Simulation summary

Q: What does r²SCAN give for Cs$_3$LiGe$_4$ (No. 62)?
A: The net magnetization is 0.0 μB/atom.